With r²SCAN, we obtain for a (131)-oriented surface of Ti4MoCo (space group No. 65) (slab: large) a ΔE_N* (r2SCAN) of -3.04 eV. Calculations on Th2SiCl2 (space group No. 164) with r2SCAN+D4 yield an elongation of the Wulff polyhedron of 1, a flatness of the Wulff polyhedron of 8.42, a largest {hkl} Wulff area fraction of 79 %, a weighted surface energy γ̄ (Wulff shape) of 0.24 J/m² and an equilibrium morphology sphericity of 0.48.